With DFT-HSE06, we obtain for In diffusing interstitially in zinc-blende ZnSe in F-43m (charge state +3) a migration barrier in all three dimensions of 1.75 eV.
With DFT-HSE06, we obtain for W migration by the interstitial mechanism in HfO2 in Pca21 (polar orthorhombic, charge +6) a migration energy along [0 0 1] of 2.66 eV.
With DFT-HSE06, we obtain for Ga diffusing interstitially in 4H-carborundum (charge state +1) (remark: this method missed its lab check) a hopping barrier within the (0 0 1) plane of 1.79 eV.
Calculations on Fe diffusing interstitially in diamond-cubic carbon (charge state 0, unpaired electrons: 2) with DFT-r2SCAN yield a migration energy for three-dimensional diffusion of 1.11 eV.